First-principles data

formula	space group	method	remark	mixing energy relative to Ga4Al2P3As3 and Ga4Al2P3Sb3 in the Cm structure [meV per atom]
Ga4Al2P3Sb2As	Cm	SCAN	doubtful: it includes the strain energy of another functional's geometry	2.585